Computed values

Calculations on a Co_i center in monoclinic HfO2 (minimum-energy configuration at every charge state) with DD-r2SCAN (remark: the supercell may bias an open shell's anisotropy; not checked against measurements) yield a lowest principal value of the elastic dipole (positive if it expands the crystal) (charge +2, Fermi level at the valence band top) of -0.1 eV, a middle principal value of the elastic dipole (positive if it expands the crystal) (charge +2, Fermi level at the valence band top) of 7.5 eV and a highest principal value of the elastic dipole (positive if it expands the crystal) (charge +2, Fermi level at the valence band top) of 13.1 eV.

With DFT-HSE06, we obtain for the (P_Si–C_Si) defect complex in beta-Si3N4 (minimum-energy configuration at every charge state) (remark: not checked against measurements) a lowest principal value of the elastic dipole (positive if it expands the crystal) (charge +1, Fermi level at the valence band top) of -25.4 eV, a middle principal value of the elastic dipole (positive if it expands the crystal) (charge +1, Fermi level at the valence band top) of -14.3 eV and a highest principal value of the elastic dipole (positive if it expands the crystal) (charge +1, Fermi level at the valence band top) of 0.3 eV.

With DFT-PBEsol, we obtain for an Ar_i center in cubic diamond (C) (at the energy minimum of the migration path) (remark: the same calculation in r2SCAN missed its lab check) a lowest principal value of the elastic dipole (positive if it expands the crystal) (charge 0) of 18.9 eV, a middle principal value of the elastic dipole (positive if it expands the crystal) (charge 0) of 64.5 eV and a highest principal value of the elastic dipole (positive if it expands the crystal) (charge 0) of 66.7 eV.

Calculations on B on Mg's site next to B on Mg's site in MgO in Fm-3m (in its lowest form at each charge) with DFT-HSE06 (remark: the supercell may bias an open shell's anisotropy; not checked against measurements) yield a lowest principal value of the elastic dipole (positive if it expands the crystal) (charge -1, Fermi level at the valence band top) of -3.6 eV, a middle principal value of the elastic dipole (positive if it expands the crystal) (charge -1, Fermi level at the valence band top) of 13.6 eV and a highest principal value of the elastic dipole (positive if it expands the crystal) (charge -1, Fermi level at the valence band top) of 24.0 eV.

With DD-r2SCAN, we obtain for an Au_In center in c-In2O3 (minimum-energy configuration at every charge state) (remark: not checked against measurements) a lowest principal value of the elastic dipole (positive if it expands the crystal) (charge +2, Fermi level at the valence band top) of -3.7 eV, a middle principal value of the elastic dipole (positive if it expands the crystal) (charge +2, Fermi level at the valence band top) of -3.7 eV and a highest principal value of the elastic dipole (positive if it expands the crystal) (charge +2, Fermi level at the valence band top) of -0.7 eV.

With DD-r2SCAN, we obtain for Zr on La's site in hexagonal La2O3 in P-3m1 (in its lowest form at each charge) (remark: not checked against measurements) a lowest principal value of the elastic dipole (positive if it expands the crystal) (charge -1, Fermi level at the valence band top) of -5.3 eV, a middle principal value of the elastic dipole (positive if it expands the crystal) (charge -1, Fermi level at the valence band top) of -0.1 eV and a highest principal value of the elastic dipole (positive if it expands the crystal) (charge -1, Fermi level at the valence band top) of 1.4 eV.

With DFT-HSE06, we obtain for the (Va_O–Va_O) defect complex in rutile SnO2 in No. 136 (minimum-energy configuration at every charge state) (remark: not checked against measurements) a lowest principal value of the elastic dipole (positive if it expands the crystal) (charge +2, Fermi level at the valence band top) of -6.5 eV, a middle principal value of the elastic dipole (positive if it expands the crystal) (charge +2, Fermi level at the valence band top) of -1.6 eV and a highest principal value of the elastic dipole (positive if it expands the crystal) (charge +2, Fermi level at the valence band top) of 11.6 eV.

Calculations on a Cr_Si center in sinoite (Si2N2O) (minimum-energy configuration at every charge state) with DFT-r2SCAN (remark: the supercell may bias an open shell's anisotropy; not checked against measurements) yield a lowest principal value of the elastic dipole (positive if it expands the crystal) (charge 0) of 2.2 eV, a middle principal value of the elastic dipole (positive if it expands the crystal) (charge 0) of 4.9 eV and a highest principal value of the elastic dipole (positive if it expands the crystal) (charge 0) of 7.3 eV.

With DFT-r2SCAN, we obtain for a Si_i center in alpha-Al2O3 in No. 167 (at the energy minimum of the migration path) (remark: not checked against measurements) a lowest principal value of the elastic dipole (positive if it expands the crystal) (charge 0) of 39.4 eV, a middle principal value of the elastic dipole (positive if it expands the crystal) (charge 0) of 39.4 eV and a highest principal value of the elastic dipole (positive if it expands the crystal) (charge 0) of 54.7 eV.

With DD-r2SCAN, we obtain for a Si_Ga center in wurtzite GaN (minimum-energy configuration at every charge state) (remark: not checked against measurements) a lowest principal value of the elastic dipole (positive if it expands the crystal) (charge +1, Fermi level at the valence band top) of -8.3 eV, a middle principal value of the elastic dipole (positive if it expands the crystal) (charge +1, Fermi level at the valence band top) of -5.5 eV and a highest principal value of the elastic dipole (positive if it expands the crystal) (charge +1, Fermi level at the valence band top) of -5.5 eV.

With DFT-HSE06, we obtain for the (F_O–Al_Zr) defect complex in monoclinic ZrO2 (minimum-energy configuration at every charge state) (remark: not checked against measurements) a lowest principal value of the elastic dipole (positive if it expands the crystal) (charge 0) of -10.5 eV, a middle principal value of the elastic dipole (positive if it expands the crystal) (charge 0) of -5.4 eV and a highest principal value of the elastic dipole (positive if it expands the crystal) (charge 0) of 0.5 eV.

Calculations on a C_N center in wurtzite AlN in No. 186 (minimum-energy configuration at every charge state) with DFT-r2SCAN (remark: not checked against measurements) yield a lowest principal value of the elastic dipole (positive if it expands the crystal) (charge 0) of 0.7 eV, a middle principal value of the elastic dipole (positive if it expands the crystal) (charge 0) of 7.5 eV and a highest principal value of the elastic dipole (positive if it expands the crystal) (charge 0) of 7.5 eV.

With DFT-r2SCAN, we obtain for a Hf_i center in CuAu-I ordered In0.5Ga0.5As (chemically ordered alloy, most stable configuration on the diffusion path) (remark: a rival form or path lies close; not checked against measurements) a lowest principal value of the elastic dipole (positive if it expands the crystal) (charge +2, Fermi level at the valence band top) of 9.0 eV, a middle principal value of the elastic dipole (positive if it expands the crystal) (charge +2, Fermi level at the valence band top) of 15.4 eV and a highest principal value of the elastic dipole (positive if it expands the crystal) (charge +2, Fermi level at the valence band top) of 17.5 eV.

Calculations on Zn on Si's site next to interstitial Na in diamond cubic Si in Fd-3m (in its lowest form at each charge) with DD-r2SCAN yield a lowest principal value of the elastic dipole (positive if it expands the crystal) (charge 0) of 5.9 eV, a middle principal value of the elastic dipole (positive if it expands the crystal) (charge 0) of 12.1 eV and a highest principal value of the elastic dipole (positive if it expands the crystal) (charge 0) of 12.8 eV.

With DFT-HSE06, we obtain for a Sn_Hf center in HfSiO4 in No. 141 (minimum-energy configuration at every charge state) (remark: not checked against measurements) a lowest principal value of the elastic dipole (positive if it expands the crystal) (charge -2, Fermi level at the valence band top) of 26.5 eV, a middle principal value of the elastic dipole (positive if it expands the crystal) (charge -2, Fermi level at the valence band top) of 26.5 eV and a highest principal value of the elastic dipole (positive if it expands the crystal) (charge -2, Fermi level at the valence band top) of 29.7 eV.

With DD-r2SCAN, we obtain for the (Va_Si–P_Ge) defect complex in zinc-blende Si0.5Ge0.5 in No. 216 (alloy with ordered site occupancies, energetically preferred defect structure taken separately for each charge) (remark: the spin is unsure; not checked against measurements) a lowest principal value of the elastic dipole (positive if it expands the crystal) (charge -1, Fermi level at the valence band top) of -13.1 eV, a middle principal value of the elastic dipole (positive if it expands the crystal) (charge -1, Fermi level at the valence band top) of -13.1 eV and a highest principal value of the elastic dipole (positive if it expands the crystal) (charge -1, Fermi level at the valence band top) of -1.1 eV.

Calculations on a Hg_Ga center in monoclinic Ga2O3 (minimum-energy configuration at every charge state) with DFT-r2SCAN (remark: the supercell may bias an open shell's anisotropy; not checked against measurements) yield a lowest principal value of the elastic dipole (positive if it expands the crystal) (charge +1, Fermi level at the valence band top) of 8.6 eV, a middle principal value of the elastic dipole (positive if it expands the crystal) (charge +1, Fermi level at the valence band top) of 11.6 eV and a highest principal value of the elastic dipole (positive if it expands the crystal) (charge +1, Fermi level at the valence band top) of 13.3 eV.

With DFT-PBEsol, we obtain for interstitial N in zinc-blende GaAs in F-43m (in the lowest form on its migration path) (remark: the same calculation in r2SCAN missed its lab check) a lowest principal value of the elastic dipole (positive if it expands the crystal) (charge 0) of -2.9 eV, a middle principal value of the elastic dipole (positive if it expands the crystal) (charge 0) of 6.1 eV and a highest principal value of the elastic dipole (positive if it expands the crystal) (charge 0) of 10.7 eV.

With DFT-PBEsol, we obtain for the (Va_Ge–Ti_Ge) defect complex in rutile GeO2 (at the energy minimum of the migration path) (remark: a rival form or path lies close; not checked against measurements) a lowest principal value of the elastic dipole (positive if it expands the crystal) (charge -4, Fermi level at the valence band top) of 11.0 eV, a middle principal value of the elastic dipole (positive if it expands the crystal) (charge -4, Fermi level at the valence band top) of 19.0 eV and a highest principal value of the elastic dipole (positive if it expands the crystal) (charge -4, Fermi level at the valence band top) of 23.4 eV.

With DFT-PBEsol, we obtain for the (Va_O–N_O) defect complex in zincite (ZnO) (at the energy minimum of the migration path) (remark: a rival form or path lies close; not checked against measurements) a lowest principal value of the elastic dipole (positive if it expands the crystal) (charge +1, Fermi level at the valence band top) of 9.5 eV, a middle principal value of the elastic dipole (positive if it expands the crystal) (charge +1, Fermi level at the valence band top) of 11.3 eV and a highest principal value of the elastic dipole (positive if it expands the crystal) (charge +1, Fermi level at the valence band top) of 12.2 eV.

Calculations on the (Va_O–Zn_Ga) defect complex in indium gallium zinc oxide (InGaZnO4) in No. 10 (cation-ordered structure, lowest-energy configuration for each charge state) with DFT-HSE06 (remark: not checked against measurements) yield a lowest principal value of the elastic dipole (positive if it expands the crystal) (charge -1, Fermi level at the valence band top) of -4.8 eV, a middle principal value of the elastic dipole (positive if it expands the crystal) (charge -1, Fermi level at the valence band top) of -3.3 eV and a highest principal value of the elastic dipole (positive if it expands the crystal) (charge -1, Fermi level at the valence band top) of -1.9 eV.

With DD-r2SCAN, we obtain for F on O's site next to interstitial H in ZrSiO4 in I41/amd (in its lowest form at each charge) (remark: the supercell may bias an open shell's anisotropy; not checked against measurements) a lowest principal value of the elastic dipole (positive if it expands the crystal) (charge -1, Fermi level at the valence band top) of 5.4 eV, a middle principal value of the elastic dipole (positive if it expands the crystal) (charge -1, Fermi level at the valence band top) of 7.7 eV and a highest principal value of the elastic dipole (positive if it expands the crystal) (charge -1, Fermi level at the valence band top) of 16.1 eV.

With DD-r2SCAN, we obtain for Y on Zr's site in HfZrO4 in Pc (an ordered alloy, in its lowest form at each charge) (remark: not checked against measurements) a lowest principal value of the elastic dipole (positive if it expands the crystal) (charge -1, Fermi level at the valence band top) of 6.0 eV, a middle principal value of the elastic dipole (positive if it expands the crystal) (charge -1, Fermi level at the valence band top) of 9.8 eV and a highest principal value of the elastic dipole (positive if it expands the crystal) (charge -1, Fermi level at the valence band top) of 12.9 eV.

With DD-r2SCAN, we obtain for a Ni_Y center in C-type Y2O3 (minimum-energy configuration at every charge state) (remark: the supercell may bias an open shell's anisotropy; not checked against measurements) a lowest principal value of the elastic dipole (positive if it expands the crystal) (charge -1, Fermi level at the valence band top) of -8.5 eV, a middle principal value of the elastic dipole (positive if it expands the crystal) (charge -1, Fermi level at the valence band top) of -8.5 eV and a highest principal value of the elastic dipole (positive if it expands the crystal) (charge -1, Fermi level at the valence band top) of -4.0 eV.

Calculations on C on Si's site in α-quartz SiO2 in P3221 (in its lowest form at each charge) with DFT-r2SCAN (remark: not checked against measurements) yield a lowest principal value of the elastic dipole (positive if it expands the crystal) (charge 0) of -9.3 eV, a middle principal value of the elastic dipole (positive if it expands the crystal) (charge 0) of -7.4 eV and a highest principal value of the elastic dipole (positive if it expands the crystal) (charge 0) of -3.5 eV.

With DFT-HSE06, we obtain for Sn on Ti's site in anatase TiO2 in I41/amd (in its lowest form at each charge) (remark: not checked against measurements) a lowest principal value of the elastic dipole (positive if it expands the crystal) (charge 0) of 9.2 eV, a middle principal value of the elastic dipole (positive if it expands the crystal) (charge 0) of 9.3 eV and a highest principal value of the elastic dipole (positive if it expands the crystal) (charge 0) of 9.3 eV.

With RPBE, we obtain for Mn on Cu's site in theta-CuAl2 in I4/mcm (remark: not checked against measurements) a lowest principal value of the elastic dipole (positive if it expands the crystal) of -1.0 eV, a middle principal value of the elastic dipole (positive if it expands the crystal) of 0.8 eV and a highest principal value of the elastic dipole (positive if it expands the crystal) of 0.8 eV.

Calculations on a Sc_Co center in CaF2-type CoSi2 with DFT-r2SCAN (remark: not checked against measurements) yield a lowest principal value of the elastic dipole (positive if it expands the crystal) of 5.5 eV, a middle principal value of the elastic dipole (positive if it expands the crystal) of 26.7 eV and a highest principal value of the elastic dipole (positive if it expands the crystal) of 26.7 eV.

Calculations on F on C's site in 4H-SiC in P63mc (in its lowest form at each charge) with DD-r2SCAN (remark: not checked against measurements) yield a lowest principal value of the elastic dipole (positive if it expands the crystal) (charge 0) of -6.5 eV, a middle principal value of the elastic dipole (positive if it expands the crystal) (charge 0) of 12.8 eV and a highest principal value of the elastic dipole (positive if it expands the crystal) (charge 0) of 21.1 eV.

With DFT-PBEsol, we obtain for interstitial Li in cubic Sc2O3 in Ia-3 (in the lowest form on its migration path) (remark: a rival form or path lies close; not checked against measurements) a lowest principal value of the elastic dipole (positive if it expands the crystal) (charge +1, Fermi level at the valence band top) of 3.9 eV, a middle principal value of the elastic dipole (positive if it expands the crystal) (charge +1, Fermi level at the valence band top) of 5.0 eV and a highest principal value of the elastic dipole (positive if it expands the crystal) (charge +1, Fermi level at the valence band top) of 7.0 eV.

Calculations on a Co_Ti center in alpha-Ti with DFT-PBEsol (remark: this method missed its lab check) yield a lowest principal value of the elastic dipole (positive if it expands the crystal) of -7.3 eV, a middle principal value of the elastic dipole (positive if it expands the crystal) of -5.5 eV and a highest principal value of the elastic dipole (positive if it expands the crystal) of -5.5 eV.

With DFT-r2SCAN, we obtain for the (Va_Ta–Al_Ta) defect complex in Ta in No. 229 (at the energy minimum of the migration path) (remark: a rival form or path lies close; the same calculation in PBEsol missed its lab check) a lowest principal value of the elastic dipole (positive if it expands the crystal) of -14.1 eV, a middle principal value of the elastic dipole (positive if it expands the crystal) of -14.1 eV and a highest principal value of the elastic dipole (positive if it expands the crystal) of -12.5 eV.